First-principles data

Crystal; System; Theory; Remark; Result
amorphous HfO2 with 6.7 F per nm²; "reaction BuSH → SBu* + H* (by S-H scission; BuSH = butanethiol), 1.19 nm² cell, gas at 10 Pa"; transition-state theory on optB88-vdW//r²SCAN+rVV10; "r2SCAN+rVV10 missed its lab check on sticking probabilities; includes a rearrangement of the surface; one patch of a glass that a learned potential made; the product can fall back, so it assumes a further step that takes 1 s; the slab has a lower form; with estimated vibrations"; "log10 of the site-normalised net rate (s⁻¹) at 150 °C, parallel reactions not considered -11.3; log10 of the site-normalised net rate (s⁻¹) at 250 °C, parallel reactions not considered -10.6; log10 of the site-normalised net rate (s⁻¹) at 350 °C, parallel reactions not considered -11.2; log10 of the site-normalised net rate (s⁻¹) at 450 °C, parallel reactions not considered -11.6"
bare TiN(100); "reaction OctPO3H2 → C8H18O3P* + H* (by O-H scission, with the H going to the surface's N; OctPO3H2 = octylphosphonic acid), 1.78 nm² cell, gas at 10 Pa"; transition-state theory on r²SCAN+rVV10; "this method missed its lab check on sticking probabilities; crowded by its periodic images; no saddle was found; the adsorbed molecule has all but reacted; the product can fall back, so it assumes a further step that takes 1 s"; "log10 of the site-normalised net rate (s⁻¹) at 150 °C, parallel reactions not considered 4.3; log10 of the site-normalised net rate (s⁻¹) at 250 °C, parallel reactions not considered 4.2; log10 of the site-normalised net rate (s⁻¹) at 350 °C, parallel reactions not considered 4.2; log10 of the site-normalised net rate (s⁻¹) at 450 °C, parallel reactions not considered 3.5"
amorphous SiO2 with 4.1 OH/nm²; "reaction O-H* + Ru(acac)3 → O-Ru(acac)2* + Hacac (Ru(acac)3 = tris(acetylacetonato)ruthenium) at a full inhibitor layer of bis(dimethylamino)dimethylsilane (bound by SiMe2(NMe2)2 + H* → SiC4H12N* + C2H7N; 2.1 per nm²), 1.45 nm² cell, gas at 10 Pa"; transition-state theory on HSE06-D3(BJ)//r²SCAN+rVV10; "not checked against measurements; crowded by its periodic images; one patch of a glass that a learned potential made; the slab has a lower form; with estimated vibrations"; "log10 of the site-normalised net rate (s⁻¹) at 150 °C, parallel reactions not considered -34.6; log10 of the site-normalised net rate (s⁻¹) at 250 °C, parallel reactions not considered -28.9; log10 of the site-normalised net rate (s⁻¹) at 350 °C, parallel reactions not considered -25.0"
Si(100) (2×1) reconstructed surface with every dimer atom capped by one H; reaction SiHCl3 → SiHCl2* + Cl* (opening one of the surface's Si-Si bonds), 1.18 nm² cell, gas at 10 Pa; transition-state theory on HSE06-D3(BJ)//r²SCAN+rVV10; "r2SCAN+rVV10 missed its lab check on sticking probabilities; a lower path may exist; with estimated vibrations"; "log10 of the site-normalised net rate (s⁻¹) at 150 °C, parallel reactions not considered -23.8; log10 of the site-normalised net rate (s⁻¹) at 250 °C, parallel reactions not considered -19.2; log10 of the site-normalised net rate (s⁻¹) at 350 °C, parallel reactions not considered -16.0; log10 of the site-normalised net rate (s⁻¹) at 450 °C, parallel reactions not considered -13.7"
clean Ru(0001); "reaction [C6H17N2Si]* + HfCp(NMe2)3 → NMe2* + [C6H17N2Si]Hf(C5H5)(NMe2)2* (HfCp(NMe2)3 = (cyclopentadienyl)tris(dimethylamido)hafnium) at a full inhibitor layer of bis(dimethylamino)dimethylsilane (bound by SiMe2(NMe2)2 → SiC6H17N2* + ½ H2; 1.9 per nm²), 1.57 nm² cell, gas at 10 Pa"; transition-state theory on r²SCAN+rVV10; "not checked against measurements; a structure isn't fully relaxed; from a constrained structure, not a true saddle; the final products' energy is unknown; with estimated vibrations"; "log10 of the site-normalised net rate (s⁻¹) at 150 °C, parallel reactions not considered -35.4; log10 of the site-normalised net rate (s⁻¹) at 250 °C, parallel reactions not considered -30.0; log10 of the site-normalised net rate (s⁻¹) at 350 °C, parallel reactions not considered -26.2"
clean W(110); "reaction [C4H3N]H* + HfCp(NMe2)3 → [C4H3N]Hf(C5H5)(NMe2)2* + HNMe2 (HfCp(NMe2)3 = (cyclopentadienyl)tris(dimethylamido)hafnium) at a full inhibitor layer of pyrrole (bound by pyrrole → C4H4N* + ½ H2; 4.7 per nm²), less one molecule per cell,, 1.48 nm² cell, gas at 10 Pa"; transition-state theory on rev-vdW-DF2//r²SCAN+rVV10; "not checked against measurements; from a constrained structure, not a true saddle; with estimated vibrations"; "log10 of the site-normalised net rate (s⁻¹) at 150 °C, parallel reactions not considered -4.2; log10 of the site-normalised net rate (s⁻¹) at 250 °C, parallel reactions not considered -4.8; log10 of the site-normalised net rate (s⁻¹) at 350 °C, parallel reactions not considered -5.1"
amorphous TiO2 with 4.1 OH/nm²; reaction Ru(acac)3 → Ru(acac)2* + acac* (Ru(acac)3 = tris(acetylacetonato)ruthenium), 1.46 nm² cell, gas at 10 Pa; transition-state theory on HSE06-D3(BJ)//r²SCAN+rVV10; "r2SCAN+rVV10 missed its lab check on sticking probabilities; a lower, reacted state exists; one patch of a glass that a learned potential made; the product can fall back, so it assumes a further step that takes 1 s; with estimated vibrations"; "log10 of the site-normalised net rate (s⁻¹) at 150 °C, parallel reactions not considered -7.1; log10 of the site-normalised net rate (s⁻¹) at 250 °C, parallel reactions not considered -7.0; log10 of the site-normalised net rate (s⁻¹) at 350 °C, parallel reactions not considered -8.6; log10 of the site-normalised net rate (s⁻¹) at 450 °C, parallel reactions not considered -9.8"
amorphous Si3N4 film surface with NH2 and NH site densities of 4.3 and 4.3 nm⁻², respectively; "reaction [C6H5S]* + Ru(tmm)(CO)3 → [C6H5S]Ru(tmm)(CO)2* + CO (Ru(tmm)(CO)3 = tricarbonyl(trimethylenemethane)ruthenium) at a full inhibitor layer of benzenethiol (bound by PhSH + NH2* → C6H5S* + NH3; 3.4 per nm²), less one molecule per cell,, 1.16 nm² cell, gas at 10 Pa"; transition-state theory on ωB97M-V//r²SCAN+rVV10; "not checked against measurements; its edge-sharing tetrahedra may be unusually reactive; no saddle was found; one patch of a glass that a learned potential made; the products lie above the transition state; the slab has a lower form; with estimated vibrations"; "log10 of the site-normalised net rate (s⁻¹) at 150 °C, parallel reactions not considered -15.4; log10 of the site-normalised net rate (s⁻¹) at 250 °C, parallel reactions not considered -12.2; log10 of the site-normalised net rate (s⁻¹) at 350 °C, parallel reactions not considered -10.1"
bare Cu(111); reaction HfCp2Me2 → Hf(C5H5)Me2* + C5H5* (HfCp2Me2 = bis(cyclopentadienyl)dimethylhafnium), 0.88 nm² cell, gas at 10 Pa; transition-state theory on r²SCAN+rVV10; "this method missed its lab check on sticking probabilities; crowded by its periodic images; the product can fall back, so it assumes a further step that takes 1 s; with estimated vibrations"; "log10 of the site-normalised net rate (s⁻¹) at 150 °C, parallel reactions not considered -5.1; log10 of the site-normalised net rate (s⁻¹) at 250 °C, parallel reactions not considered -5.4; log10 of the site-normalised net rate (s⁻¹) at 350 °C, parallel reactions not considered -6.7; log10 of the site-normalised net rate (s⁻¹) at 450 °C, parallel reactions not considered -7.7"
amorphous Al2O3 with 7.2 OH/nm²; "reaction Si(nBu)(OH)3 → C4H11O3Si* + H* (by O-H scission; Si(nBu)(OH)3 = butyltrihydroxysilane), 1.11 nm² cell, gas at 10 Pa"; transition-state theory on optB88-vdW//r²SCAN+rVV10; "r2SCAN+rVV10 missed its lab check on sticking probabilities; crowded by its periodic images; one patch of a glass that a learned potential made; the product can fall back, so it assumes a further step that takes 1 s; the slab has a lower form"; "log10 of the site-normalised net rate (s⁻¹) at 150 °C, parallel reactions not considered -5.1; log10 of the site-normalised net rate (s⁻¹) at 250 °C, parallel reactions not considered -4.0; log10 of the site-normalised net rate (s⁻¹) at 350 °C, parallel reactions not considered -4.0; log10 of the site-normalised net rate (s⁻¹) at 450 °C, parallel reactions not considered -5.7"
amorphous Ta2O5 with 4.7 OH/nm²; "reaction [C2H3O2]* + Ru(tmm)(CO)3 → [C2H3O2]Ru(tmm)(CO)2* + CO (Ru(tmm)(CO)3 = tricarbonyl(trimethylenemethane)ruthenium) at a full inhibitor layer of acetic acid (bound by AcOH + OH* → C2H3O2* + H2O; 3.9 per nm²), less one molecule per cell,, 1.27 nm² cell, gas at 10 Pa"; transition-state theory on HSE06-D3(BJ)//r²SCAN+rVV10; "not checked against measurements; from a constrained structure, not a true saddle; one patch of a glass that a learned potential made; the slab has a lower form; with estimated vibrations"; "log10 of the site-normalised net rate (s⁻¹) at 150 °C, parallel reactions not considered -8.9; log10 of the site-normalised net rate (s⁻¹) at 250 °C, parallel reactions not considered -7.0; log10 of the site-normalised net rate (s⁻¹) at 350 °C, parallel reactions not considered -6.0"
clean Co(0001); "reaction [C2H5O]* + Ru(EtCp)2 → EtCp* + [C2H5O]Ru(EtCp) (Ru(EtCp)2 = bis(ethylcyclopentadienyl)ruthenium) at a full inhibitor layer of ethanol (bound by EtOH → C2H5O* + ½ H2; 5.4 per nm²), less one molecule per cell,, 1.47 nm² cell, gas at 10 Pa"; transition-state theory on rev-vdW-DF2//r²SCAN+rVV10; "not checked against measurements; a lower path may exist; from a constrained structure, not a true saddle; the final products' energy is unknown; the reference layer relaxed to a lower form; with estimated vibrations"; "log10 of the site-normalised net rate (s⁻¹) at 150 °C, parallel reactions not considered -42.1; log10 of the site-normalised net rate (s⁻¹) at 250 °C, parallel reactions not considered -34.3; log10 of the site-normalised net rate (s⁻¹) at 350 °C, parallel reactions not considered -29.0"
pristine C54-TiSi2(001); reaction MoOF4 → MoF4* + O* (with further changes of bonds), 1.57 nm² cell, gas at 10 Pa; transition-state theory on r²SCAN+rVV10; "this method missed its lab check on sticking probabilities; a higher saddle may lie on the way; a lower path may exist; a lower, reacted state exists; a structure isn't fully relaxed; other bonds change too; the slab has a lower form; with estimated vibrations"; "log10 of the site-normalised net rate (s⁻¹) at 150 °C, parallel reactions not considered 4.3; log10 of the site-normalised net rate (s⁻¹) at 250 °C, parallel reactions not considered 4.2; log10 of the site-normalised net rate (s⁻¹) at 350 °C, parallel reactions not considered 4.2; log10 of the site-normalised net rate (s⁻¹) at 450 °C, parallel reactions not considered 4.2"